DFT results

PET-OMAD-S (machine-learned potential) gives Ru$_{2}$Si (100) (#12) (14.6 Å film) a surface formation energy of 2.78 J/m².

r2SCAN predicts that AuCoS2 (P2/c) has an a-axis length of 6.784 Å, a b-axis lattice constant of 3.362 Å and a lattice constant c of 5.880 Å.

LDA predicts that C on the Se site in wurtzite ZnSe (1 in 18) (remark: doubtful: it includes the strain energy of another functional's geometry) has a ΔE$_{sub}$ of 5.60 eV.

AM05 gives Sn substituting for Sb in K2CaCdSb2 (P-4m2) (1 in 8) (remark: doubtful) a computed widest gap in the density of states around E$_{F}$ of 0.246 eV.

MACE-MPA-0 (machine-learned potential) predicts that Sr$_{2}$CoPtO$_{6}$ (100) (#87) (10.5 Å film) has a surface formation energy of 0.82 J/m².

HSE06 predicts that Ta$_{7}$V$_{6}$ (10$\bar{1}$1) (#166) (8.6 Å film) has a vacuum work function of 4.09 eV.

SG4 predicts that the (100) surface of B5P2AsSb2 (C2) (15.3 Å film) has an ionisation energy of 4.78 eV.

r2SCAN+D3(BJ) predicts that Bi on the Sb site (next to 4 In) in In$_{5}$AlP$_{3}$Sb$_{3}$ (#8) (1 in 9) has a ΔE$_{sub}$ of 0.51 eV.

LDA predicts that GaAl$_{2}$As$_{3}$ (#36) (remark: doubtful: it includes the strain energy of another functional's geometry) has a formation energy per atom of -0.40 eV/atom.

r2SCAN+D3(BJ)-ATM gives CaCu2As2 (P-3m1) a DOS near E$_{F}$ (about ±0.4 eV) of 0.626 states/eV per atom.

HSE06 gives CaMgYZn (110) (#99) (7.6 Å film) a computed band gap E$_{g}$ of 0.00 eV.

PBEsol+DMFT gives RhCo$_{3}$ (0001) (#194) (4.1 Å film) a computed band gap E$_{g}$ of 0.00 eV.

PET-OMat-S (machine-learned potential) gives Ti$_{2}$WRh (#123) a volume per atom of 15.5 Å3/atom.

r2SCAN predicts that Ti$_{3}$Ir$_{2}$In$_{3}$ (10$\bar{1}$0) (#189) (6.3 Å film) has a surface formation energy of 1.94 J/m².

HLE17 predicts that the (10-10) surface of YScIr (P-62m) (6.1 Å film) has a DOS near E$_{F}$ (about ±0.2 eV) of 1.331 states/eV per atom.

HSE06 gives Sb substituting for Se (5-fold site) in MnSe (Amm2) (1 in 12) (remark: doubtful: it includes the strain energy of another functional's geometry) a ΔE$_{sub}$ of 2.72 eV.